First-principles data

crystal	case	method	remark	result
O-deficient site (V_O) with added N close to the a-HfO₂/a-In₃GaZn₂O₈ interface	2.9 angstroms inside the In₃GaZn₂O₈ (amorphous) from interface 1	r2SCAN	one site in one model; shallow levels aren't counted; the passivant doesn't stay bonded at the defect; includes a wider rearrangement of the stack; a more oxidized form may be more stable; its depth differs with its charge	lowest-formation-energy charge state with the Fermi level at the valence band edge of amorphous In₃GaZn₂O₈ 5 e
O_i near the a-Al₂O₃/a-In₃GaZn₂O₈ interface	in a-In₃GaZn₂O₈ 7.3 Å from interface 2, nearest neighbours 1 In + 1 O + 1 Zn when q = +2, 2 In + 2 Zn when q = -2	TASK	one site in one model; shallow levels aren't counted	lowest-formation-energy charge state with the Fermi level at the valence band edge of amorphous In₃GaZn₂O₈ 1 e; q(E_F = E_CBM), a-In₃GaZn₂O₈ -2 e